{"formula": "(001) orthorhombic LaAlGe2 surface", "sg": "No. 63", "case": "11.8 Å thin film", "xc": "DFT (LDA)", "remark": "doubtful: it includes the strain energy of another functional's geometry", "surface energy [J/m^2]": 0.7}
{"formula": "(101) tetragonal TiNb2Ga2 surface", "sg": "No. 127", "case": "12.4 Å thin film", "xc": "mBEEF", "remark": "doubtful: it includes the strain energy of another functional's geometry", "surface energy [J/m^2]": 2.3}
{"formula": "(001) monoclinic Ba2Mg2Ga surface", "sg": "No. 15", "case": "11.2 Å thin film", "xc": "DFT-PBEsol", "surface energy [J/m^2]": 0.6}
{"formula": "(110) tetragonal TaVW4 surface", "sg": "No. 123", "case": "4.4 Å thin film", "xc": "DFT (r2SCAN)", "surface energy [J/m^2]": 3.3}
{"formula": "(100) orthorhombic ordered Hf0.5Zr0.5AsS surface", "sg": "No. 44", "case": "3.6 Å thin film", "xc": "DFT-PBEsol", "surface energy [J/m^2]": 1.1}
{"formula": "(010) monoclinic InGaBP3 surface", "sg": "No. 8", "case": "5.5 Å thin film", "xc": "PET-OMAD-S+D3(BJ) (machine-learned potential)", "surface energy [J/m^2]": 1.1}
{"formula": "(101) tetragonal La3Cu2 surface", "sg": "No. 139", "case": "10.7 Å thin film", "xc": "DFT (r2SCAN)", "surface energy [J/m^2]": 1.0}
{"formula": "(10-10) hexagonal Ca3RhIn3Ge2 surface", "sg": "No. 189", "case": "12.7 Å thin film", "xc": "DFT-PBEsol", "surface energy [J/m^2]": 1.0}
{"formula": "(100) triclinic Sn2HgBi2 surface", "sg": "No. 2", "case": "8.8 Å thin film", "xc": "hybrid DFT (HSE06)", "remark": "doubtful: it includes the strain energy of another functional's geometry", "surface energy [J/m^2]": 0.3}
{"formula": "(110) tetragonal Pb2CdSnTe4 surface", "sg": "No. 99", "case": "6.3 Å thin film", "xc": "PET-OMAD-S (machine-learned potential)", "surface energy [J/m^2]": 0.2}
{"formula": "(001) monoclinic NiCu surface", "sg": "No. 12", "case": "4.2 Å thin film", "xc": "DFT-PBEsol", "surface energy [J/m^2]": 2.1}
{"formula": "(0001) hexagonal Au2Sn3 surface", "sg": "No. 194", "case": "6.6 Å thin film", "xc": "SG4", "surface energy [J/m^2]": 0.7}